First-principles data

At the PBE0-D3(BJ)/SMD//B3LYP-D4 level, the aqueous cleavage of the Si-O bond of Si(OH)3-OB(OH)3⁻ (a cluster model of borosilicate glass) by HF with H3PO4 (3 further explicit waters, etchant at 1 mol/L, its parts already together, associative path) (remark: this method missed its lab check) shows a reactant-complex free energy at 25 °C, referenced to the free reactants of -36.9 kJ mol⁻¹, a free energy of the Si–F bond-forming transition state TS1 relative to the isolated reactants at 25 °C of 25.1 kJ mol⁻¹, a G(first intermediate, adduct) − G(separated reactants) at 25 °C of 8.7 kJ mol⁻¹, a free energy of intermediate 2 (an adduct) with respect to the isolated reactants at 25 °C of -9.0 kJ mol⁻¹, a G(TS3, Si-O breaking) − ΣG(isolated reactants) at 25 °C of -1.3 kJ mol⁻¹ and a product-complex free energy at 25 °C, referenced to the free reactants of -33.0 kJ mol⁻¹.
At the LC-ωPBE-D3(BJ)/SMD//B3LYP-D4 level, the aqueous cleavage of the Si-O bond of Si(OH)3-OH by water (helped by acetic acid) (3 extra explicit H2O, [etchant] = 1 M, associative pathway) (remark: this method missed its lab check) shows a reactant-complex free energy at 25 °C, referenced to the free reactants of 13.2 kJ mol⁻¹, a ΔG_TS1 vs. isolated reactants (Si–O bond making plus 2 H transfers, T = 25 °C) of 66.9 kJ mol⁻¹, a free energy of the adduct intermediate relative to the isolated reactants at 25 °C of 53.7 kJ mol⁻¹, a Gibbs free energy of TS2 (Si–O bond cleavage) relative to the separated reactants at 25 °C of 57.1 kJ mol⁻¹ and a product-complex free energy at 25 °C, referenced to the free reactants of 15.1 kJ mol⁻¹.
According to LC-ωPBE-D3(BJ)/SMD//B3LYP-D4, the aqueous cleavage of the Ge-O bond of Ge(OH)3-OGe(OH)3 (a cluster model of GeO2) by OH⁻ (4 further explicit waters, etchant at 1 mol/L, associative path) (remark: this method missed its lab check) has a reactant-complex free energy at 25 °C, referenced to the free reactants of -20.1 kJ mol⁻¹, a Gibbs free energy of the first transition state (Ge-O bond formation and H transfer) relative to the separated reactants at 25 °C of -7.0 kJ mol⁻¹, a free energy of the adduct intermediate relative to the isolated reactants at 25 °C of -26.3 kJ mol⁻¹, a Gibbs free energy of TS2 (Ge–O bond cleavage) relative to the separated reactants at 25 °C of 9.6 kJ mol⁻¹ and a product-complex free energy at 25 °C, referenced to the free reactants of -20.3 kJ mol⁻¹.
According to PBE0-D3(BJ)/SMD//B3LYP-D4, the aqueous cleavage of the Si-O bond of Si(CH2OH)(OH)2-OSiH3 (a cluster model of a low-k film or a silane's monolayer) by F⁻ (3 further explicit waters, etchant at 1 mol/L, associative path) (remark: this method missed its lab check) has a reactant-complex free energy at 25 °C, referenced to the free reactants of 9.0 kJ mol⁻¹, a free energy of the Si–F bond-forming transition state TS1 relative to the isolated reactants at 25 °C of 35.7 kJ mol⁻¹, a free energy of the adduct intermediate relative to the isolated reactants at 25 °C of 23.3 kJ mol⁻¹, a Gibbs free energy of TS2 (Si–O bond cleavage) relative to the separated reactants at 25 °C of 52.0 kJ mol⁻¹ and a product-complex free energy at 25 °C, referenced to the free reactants of 22.0 kJ mol⁻¹.
According to ωB97M-V/SMD//B3LYP-D4, the aqueous cleavage of the Si-H bond of SiH-H on an edge of a ten-atom cage cut from silicon and capped with H, as on a (100) face (a cluster model of silicon) by water (helped by NH3) (3 extra explicit H2O, [etchant] = 1 M, associative pathway) (remark: this method missed its lab check) has a reactant-complex free energy at 25 °C, referenced to the free reactants of 27.0 kJ mol⁻¹, a Gibbs free energy of the first transition state (Si-O bond formation and H transfer) relative to the separated reactants at 25 °C of 79.3 kJ mol⁻¹, a free energy of the adduct intermediate relative to the isolated reactants at 25 °C of 55.8 kJ mol⁻¹, a ΔG(TS2, Si–H cleavage + H transfer) vs. separated reactants at 25 °C of 95.7 kJ mol⁻¹ and a product-complex free energy at 25 °C, referenced to the free reactants of -25.4 kJ mol⁻¹.
At the r2SCAN-D4/SMD//B3LYP-D4 level, the OH⁻-mediated scission of the Ge-O bond in GeH3-OH, in water (3 extra explicit H2O, [etchant] = 1 M, associative pathway) (remark: this method missed its lab check) shows a reactant-complex free energy at 25 °C, referenced to the free reactants of 6.3 kJ mol⁻¹, a Gibbs free energy of the first transition state (Ge-O bond formation and H transfer) relative to the separated reactants at 25 °C of 32.6 kJ mol⁻¹, a free energy of the adduct intermediate relative to the isolated reactants at 25 °C of 28.3 kJ mol⁻¹, a relative Gibbs energy of TS2 (Ge-O cleavage and H transfer, 25 °C, separated reactants = 0) of 31.9 kJ mol⁻¹ and a product-complex free energy at 25 °C, referenced to the free reactants of 4.9 kJ mol⁻¹.
According to ωB97M-V/C-PCM//B3LYP-D4, the aqueous cleavage of the Si-Si bond of SiF3-SiH3 (a cluster model of silicon) by water (helped by H3PO4) (3 further explicit waters, etchant at 1 mol/L, associative path) (remark: this method missed its lab check) has a reactant-complex free energy at 25 °C, referenced to the free reactants of 20.2 kJ mol⁻¹, a ΔG_TS1 vs. isolated reactants (Si–O bond making plus 2 H transfers, T = 25 °C) of 57.1 kJ mol⁻¹, a free energy of the adduct intermediate relative to the isolated reactants at 25 °C of 27.6 kJ mol⁻¹, a TS2 free energy relative to the sum of the isolated reactants (Si-Si breaking, transfer of 2 H, T = 25 °C) of 130.7 kJ mol⁻¹ and a product-complex free energy at 25 °C, referenced to the free reactants of -86.3 kJ mol⁻¹.
According to LC-ωPBE-D3(BJ)/SMD//B3LYP-D4, hydrolytic cleavage of the titanium–oxygen bond of the TiO2 model compound Ti(OH)F2-OTi(OH)3 by H2O in an aqueous medium (hydrolytic cleavage in neat water with 3 additional explicit waters) (remark: this method missed its lab check; includes the metal's uptake of water; the metal may hold too few waters; forms with a further bridge, which can be much lower, were left out) has a reactant-complex free energy at 25 °C, referenced to the free reactants of -15.8 kJ mol⁻¹, a ΔG‡ (Ti–O cleavage, 25 °C, vs. separated reactants) of 15.6 kJ mol⁻¹ and a product-complex free energy at 25 °C, referenced to the free reactants of -0.1 kJ mol⁻¹.
At the ωB97M-V/C-PCM//B3LYP-D4 level, Mo–O bond cleavage in MoO2(OH)-OMoO2OH (MoO3 cluster model) by HO2⁻ in aqueous solution with the anion's O–O bond left intact (3 additional explicit water molecules, 1 M etchant, pathway in which the metal first binds the incoming group) (remark: this method missed its lab check; includes the metal's uptake of water; the metal may hold too few waters; forms with a further bridge, which can be much lower, were left out) shows a reactant-complex free energy at 25 °C, referenced to the free reactants of -101.8 kJ mol⁻¹, a free-energy difference at 25 °C (first intermediate, with the bond intact and a non-water entering group attached to the metal, minus separated reactants) of -112.1 kJ mol⁻¹, a Gibbs free energy of the second transition state (H transfer) relative to the separated reactants at 25 °C of -88.0 kJ mol⁻¹, a ΔG(IM2) relative to isolated reactants (bond unbroken, new metal-bound group other than H₂O, T = 25 °C) of -128.7 kJ mol⁻¹ and a G(TS3, Mo-O breaking) − ΣG(isolated reactants) at 25 °C of -75.8 kJ mol⁻¹.
At the ωB97M-V/SMD//B3LYP-D4 level, the aqueous cleavage of the Si-O bond of Si(CH3)(OH)2-OSi(OH)3 (a cluster model of a low-k organosilicate) by HF with H3PO4 (3 further explicit waters, etchant at 1 mol/L, its parts already together, associative path) (remark: this method missed its lab check) shows a reactant-complex free energy at 25 °C, referenced to the free reactants of 20.4 kJ mol⁻¹, a Gibbs free energy of the first transition state (Si-F bond formation and H transfer) relative to the separated reactants at 25 °C of 66.2 kJ mol⁻¹, a free energy of the adduct intermediate relative to the isolated reactants at 25 °C of 54.0 kJ mol⁻¹ and a product-complex free energy at 25 °C, referenced to the free reactants of 11.1 kJ mol⁻¹.
According to PBE0-D3(BJ)/SMD//B3LYP-D4, the aqueous cleavage of the Si-O bond of Si(OSiH3)3-OSiH3 (a cluster model of SiO2) by HF with HCl (3 further explicit waters, etchant at 1 mol/L, its parts already together, associative path) (remark: this method missed its lab check) has a reactant-complex free energy at 25 °C, referenced to the free reactants of 36.0 kJ mol⁻¹, a ΔG_TS1 vs. isolated reactants (Si–F bond making plus 2 H transfers, T = 25 °C) of 77.6 kJ mol⁻¹, a G(first intermediate, adduct) − G(separated reactants) at 25 °C of 76.1 kJ mol⁻¹, a free energy of intermediate 2 (an adduct) with respect to the isolated reactants at 25 °C of 60.2 kJ mol⁻¹, a G(TS3, Si-O breaking) − ΣG(isolated reactants) at 25 °C of 61.6 kJ mol⁻¹ and a product-complex free energy at 25 °C, referenced to the free reactants of 33.4 kJ mol⁻¹.
According to r2SCAN-D4/SMD//B3LYP-D4, the aqueous cleavage of the Zr-O bond of Zr(OH)3-OZr(OH)3 (a cluster model of ZrO2) by acid hydrolysis with H3O⁺ (no further explicit waters, etchant at 1 mol/L, hydrolysis) (remark: this method missed its lab check; includes the metal's uptake of water; the metal may hold too few waters; with so few waters the separated reactants lie too high, so the etchant seems too reactive; forms with a further bridge, which can be much lower, were left out) has a reactant-complex free energy at 25 °C, referenced to the free reactants of -89.0 kJ mol⁻¹, a ΔG‡ (Zr–O cleavage, 25 °C, vs. separated reactants) of -30.6 kJ mol⁻¹ and a product-complex free energy at 25 °C, referenced to the free reactants of -33.8 kJ mol⁻¹.